crystal & symmetry & functional & result \\
\hline
As$_2$CoIrTi$_2$ & P$\bar{4}$m2, no. 115 & DFT-PBEsol & bulk modulus 182 GPa \\
AgMg$_2$Ni & P4/mmm, no. 123 & mBEEF & density of states within about 0.2 eV of the Fermi energy 0.452 states/eV per atom; average band velocity magnitude at E$_F$ 6.480 10⁵ m/s \\
Nb2PtGa3 & P63/mmc & DFT (r2SCAN) & cell parameter a 5.172 Å; unit cell dimension c 8.028 Å \\
Ag$_4$CdGe$_2$Se$_6$Te$_2$Zn & Pm, no. 6 & PET-OMAD-S (machine-learned potential) & bulk modulus 49 GPa \\